Simulation summary

When an ordered monolayer of the silanetriol C12H28O3Si (O-H* + R-Si(OH)3 → O-Si(OH)2R* + H2O, R = dodecyl) on hydroxylated α-Al₂O₃(0001) surface with 15.3 bridging OH groups per nm² (grafting density 3.41 molecules/nm², 2 per simulation cell) is calculated with optB88-vdW on rev-vdW-DF2 geometries (remark: not checked against measurements; the silanes aren't cross-linked), the energy of reaction per attached molecule starting from the unfunctionalised substrate and the gas (negative if downhill) is -1.83 eV.
We ran optB88-vdW on rev-vdW-DF2 geometries on an ordered monolayer of the silanetriol C2H8O3Si (O-H* + R-Si(OH)3 → O-Si(OH)2R* + H2O, R = ethyl) on α-quartz SiO2(0001) with 9.7 geminal silanols per nm² (3.25 molecules per nm², 2 per cell) (remark: not checked against measurements; the silanes aren't cross-linked) and found that its energy of reaction per attached molecule starting from the unfunctionalised substrate and the gas (negative if downhill) is -0.74 eV.
When an ordered monolayer of the phosphonic acid C12H11O3P (R-PO(OH)2 → RPO3H* + ½ H2, R = biphenyl-4-yl) on bare Ru(0001) (4.54 molecules per nm², 2 per cell) is calculated with BEEF-vdW on rev-vdW-DF2 geometries (remark: not checked against measurements), the energy of reaction per attached molecule starting from the unfunctionalised substrate and the gas (negative if downhill) is -1.76 eV and the surface work function prior to functionalisation is 5.23 eV.
When an ordered monolayer of the phosphonic acid C2H7O3P (R-PO(OH)2 → RPO3H* + H*, R = ethyl, H* on a surface anion) on pristine (101) face of TiO₂ in the anatase structure (grafting density 3.45 molecules/nm², 2 per simulation cell) is calculated with BEEF-vdW on rev-vdW-DF2 geometries (remark: not checked against measurements), the energy of reaction per attached molecule starting from the unfunctionalised substrate and the gas (negative if downhill) is -1.78 eV.
We ran rev-vdW-DF2 on an ordered monolayer of the phosphonic acid C8H19O3P (R-PO(OH)2 → RPO3H* + ½ H2, R = octyl) on bare Cu(100) substrate (grafting density 4.51 molecules/nm², 2 per simulation cell) (remark: not checked against measurements) and found that its energy of reaction per attached molecule starting from the unfunctionalised substrate and the gas (negative if downhill) is -2.33 eV, its reaction energy per unit area relative to the uncoated surface and gas-phase molecules (negative = favorable) is -10.5 eV/nm² and its surface work function prior to functionalisation is 4.81 eV.
We ran BEEF-vdW on rev-vdW-DF2 geometries on an ordered monolayer of the alkyne C8H6 (R-C≡CH → RCC* + ½ H2, R = phenyl) on bare W(110) substrate (grafting density 4.72 molecules/nm², 2 per simulation cell) (remark: not checked against measurements) and found that its energy of reaction per attached molecule starting from the unfunctionalised substrate and the gas (negative if downhill) is -3.41 eV and its surface work function prior to functionalisation is 5.05 eV.
When an ordered monolayer of the thiol C11H24S (R-SH → RS* + ½ H2, R = undecyl) on bare Au(111) substrate (grafting density 4.58 molecules/nm², 1 per simulation cell) is calculated with r2SCAN+rVV10 on rev-vdW-DF2 geometries (remark: not checked against measurements; without the metal adatoms that real thiolates bind; without the herringbone reconstruction), the energy of reaction per attached molecule starting from the unfunctionalised substrate and the gas (negative if downhill) is -1.51 eV.
We ran r2SCAN+rVV10 on rev-vdW-DF2 geometries on an ordered monolayer of the thiol C6H5F9S (R-SH → RS* + H*, R = 1H,1H,2H,2H-perfluorohexyl, H* on a surface anion) on clean (001) surface of monoclinic WO₃ (grafting density 1.84 molecules/nm², 1 per simulation cell) (remark: not checked against measurements; protons moved, so the layer isn't quite the equation's product) and found that its energy of reaction per attached molecule starting from the unfunctionalised substrate and the gas (negative if downhill) is -1.45 eV.
When an ordered monolayer of the phosphonic acid C6H7O3P (R-PO(OH)2 → RPO3* + H2, R = phenyl) on bare Mo(110) substrate (grafting density 4.09 molecules/nm², 2 per simulation cell) is calculated with rev-vdW-DF2 (remark: not checked against measurements), the energy of reaction per attached molecule starting from the unfunctionalised substrate and the gas (negative if downhill) is -3.61 eV, the reaction energy per unit area relative to the uncoated surface and gas-phase molecules (negative = favorable) is -14.7 eV/nm² and the surface work function prior to functionalisation is 4.85 eV.
When an ordered monolayer of the thiol C11H25NS (R-SH → RS* + H*, R = 11-aminoundecyl, H* on a surface anion) on clean (-111) surface of monoclinic HfO₂ (grafting density 4.58 molecules/nm², 2 per simulation cell) is calculated with BEEF-vdW on rev-vdW-DF2 geometries (remark: not checked against measurements; protons moved, so the layer isn't quite the equation's product), the energy of reaction per attached molecule starting from the unfunctionalised substrate and the gas (negative if downhill) is -1.34 eV.
We ran r2SCAN+rVV10 on rev-vdW-DF2 geometries on an ordered monolayer of the thiol C11H25NS (R-SH → RS* + H*, R = 11-aminoundecyl, H* on a surface anion) on clean (111) facet of Cu₂O (grafting density 3.23 molecules/nm², 1 per simulation cell) (remark: not checked against measurements; a non-stoichiometric surface may be more stable; includes a rearrangement of the surface) and found that its energy of reaction per attached molecule starting from the unfunctionalised substrate and the gas (negative if downhill) is -2.78 eV.
When an ordered monolayer of the thiol C12H26S (R-SH → RS* + ½ H2, R = dodecyl) on bare Ir(111) substrate (grafting density 4.49 molecules/nm², 2 per simulation cell) is calculated with BEEF-vdW on rev-vdW-DF2 geometries (remark: not checked against measurements; a thicker slab probably binds a little more strongly), the energy of reaction per attached molecule starting from the unfunctionalised substrate and the gas (negative if downhill) is -2.10 eV.
We ran BEEF-vdW on rev-vdW-DF2 geometries on an ordered monolayer of the amine C6H7N (R-NH2 → RNH2*, R = phenyl) on bare Co(0001) substrate (grafting density 3.81 molecules/nm², 2 per simulation cell) (remark: not checked against measurements) and found that its energy of reaction per attached molecule starting from the unfunctionalised substrate and the gas (negative if downhill) is -0.59 eV and its surface work function prior to functionalisation is 5.14 eV.
We ran rev-vdW-DF2 on an ordered monolayer of the alkyne C20H38 (Ge-H* + R-C≡CH → Ge-CH=CHR*, R = octadecyl) on Ge(100)-(2×1), with one H on each dimer atom (3.13 molecules per nm², 1 per cell) (remark: not checked against measurements) and found that its energy of reaction per attached molecule starting from the unfunctionalised substrate and the gas (negative if downhill) is -3.39 eV and its reaction energy per unit area relative to the uncoated surface and gas-phase molecules (negative = favorable) is -10.6 eV/nm².
When an ordered monolayer of the phosphonic acid C18H39O3P (R-PO(OH)2 → RPO3H* + H*, R = octadecyl, H* on a surface anion) on bare wurtzite ZnO(10-10) (3.98 molecules per nm², 2 per cell) is calculated with r2SCAN+rVV10 on rev-vdW-DF2 geometries (remark: not checked against measurements; a proton has passed between the heads, so the equation gives their average form), the energy of reaction per attached molecule starting from the unfunctionalised substrate and the gas (negative if downhill) is -4.56 eV.
When an ordered monolayer of the thiol C10H5F17S (R-SH → RS* + ½ H2, R = 1H,1H,2H,2H-perfluorodecyl) on bare Ta(110) substrate (grafting density 3.26 molecules/nm², 1 per simulation cell) is calculated with r2SCAN+rVV10 on rev-vdW-DF2 geometries (remark: not checked against measurements), the energy of reaction per attached molecule starting from the unfunctionalised substrate and the gas (negative if downhill) is -4.08 eV and the surface work function prior to functionalisation is 4.99 eV.
When an ordered monolayer of the phosphonic acid C2H7O3P (R-PO(OH)2 → RPO3H* + H*, R = ethyl, H* on a surface anion) on bare monoclinic ZrO2(-111) (2.25 molecules per nm², 1 per cell) is calculated with r2SCAN+rVV10 on rev-vdW-DF2 geometries (remark: not checked against measurements; protons moved, so the layer isn't quite the equation's product), the energy of reaction per attached molecule starting from the unfunctionalised substrate and the gas (negative if downhill) is -3.93 eV.
When an ordered monolayer of the alkene C14H12 (Si-H* + R-CH=CH2 → Si-CH2CH2R*, R = biphenyl-4-yl) on Si(111), with one H on each top Si atom (3.13 molecules per nm², 2 per cell) is calculated with r2SCAN+rVV10 on rev-vdW-DF2 geometries (remark: not checked against measurements), the energy of reaction per attached molecule starting from the unfunctionalised substrate and the gas (negative if downhill) is -1.96 eV.
When an ordered monolayer of the thiol C12H26S (R-SH → RS* + H*, R = dodecyl, H* on a surface anion) on bare rutile SnO2(110) (2.33 molecules per nm², 1 per cell) is calculated with r2SCAN+rVV10 on rev-vdW-DF2 geometries (remark: not checked against measurements; sensitive to the slab's thickness), the energy of reaction per attached molecule starting from the unfunctionalised substrate and the gas (negative if downhill) is -3.12 eV.
When an ordered monolayer of the phosphonic acid C4H11O3P (R-PO(OH)2 → RPO3* + H2, R = butyl) on clean (100) facet of TiN (grafting density 3.2 molecules/nm², 2 per simulation cell) is calculated with BEEF-vdW on rev-vdW-DF2 geometries (remark: not checked against measurements), the energy of reaction per attached molecule starting from the unfunctionalised substrate and the gas (negative if downhill) is -3.02 eV and the surface work function prior to functionalisation is 3.15 eV.